DFT results

beta-Si<sub>3</sub>N<sub>4</sub>, N-site H, Wyckoff 2c N site on the threefold axis, charge state -2, H displaced off the site like an interstitial next to a vacancy, without free-carrier scattering, defect density 1×10^20 cm^-3 / HSE06 (partly with r²SCAN force constants) + T-matrix and Boltzmann transport (remark: the same calculation in r2SCAN missed its lab check on dopants that give free carriers; the defect's scattering is probably a little low; this method makes the pure crystal's conductivity far too high; rough, as an atom is too loosely held to be harmonic) / mean phonon-defect scattering rate from the force-constant change alone (2 THz): 1.7 ns⁻¹ / mean phonon-defect scattering rate from the force-constant change alone (3 THz): 22 ns⁻¹ / mean phonon-defect scattering rate from the force-constant change alone (4 THz): 170 ns⁻¹ / mean phonon-defect scattering rate from the force-constant change alone (6 THz): 110 ns⁻¹ / mean phonon-defect scattering rate from the force-constant change alone (8 THz): 140 ns⁻¹ / mean phonon-defect scattering rate from the force-constant change alone (12 THz): 140 ns⁻¹